First-principles data

At the PBEsol level, a 2D slab of HfSn₃Se₃S₅ (remark: doubtful: the cell and its end members may not have kept one structure) shows a mixing energy relative to isostructural HfSn₃Se₈ and HfSn₃S₈ sheets of 8.055 meV/atom.